Simulation summary

compound  symmetry  system  functional  remark  result
SnHgSr  P6_3mc, hexagonal  at the r2SCAN equilibrium geometry  HSE06 + Boltzmann transport with a constant mean free path  the same calculation in r2SCAN missed its lab check; its Fermi surface is small, so slight doping could change this greatly  ordinary weak-field Hall coefficient at 295 K (negative if electron-like) (field along a) -38.3 ×10⁻¹⁰ m³/C; ordinary weak-field Hall coefficient at 295 K (negative if electron-like) (field along c) -173 ×10⁻¹⁰ m³/C; ordinary weak-field Hall coefficient at 295 K (negative if electron-like) (averaged over directions) -83.3 ×10⁻¹⁰ m³/C
amorphous SiO2 with 4.1×10¹⁴ OH/cm²  -  reaction O-[C3H9Si]* + Hf(MeCp)2Me2 → O-Hf(MeCp)2Me* + [C3H9Si]Me (Hf(MeCp)2Me2 = dimethylbis(methylcyclopentadienyl)hafnium) at a full inhibitor layer of (dimethylamino)trimethylsilane (bound by SiMe3(NMe2) + H* → SiC3H9* + C2H7N; 2.8 per nm²), less one molecule per cell,, simulation cell cross-section 1.45 nm²  r2SCAN+rVV10  not checked against measurements; a higher saddle may lie on the way; from a constrained structure, not a true saddle; one patch of a glass that a learned potential made; the slab has a lower form  transition-state energy (relative to the separated reactants) 2.51 eV; activation barrier (from the adsorbed state) 3.35 eV